{"compound": "tetragonal AsSSc", "space_group": "P4/nmm", "method": "PBEsol", "remark": "without LO-TO splitting", "top zone-centre optical mode [1/cm]": 284}
{"compound": "orthorhombic S3Sr", "space_group": "Aea2", "system": "+2.4% biaxial strain parallel to (001)", "method": "PBEsol", "remark": "doubtful: two programs disagree under PBEsol", "effective mass of electrons [mₑ]": 0.69}